1. Sr2AuSb in Fm-3m, (111) surface: r²SCAN ionization potential 3.00 eV
2. sodium manganese chloride NaMnCl4 in P2/c, (11-1) slab: r2SCAN+rVV10 ionization potential 7.40 eV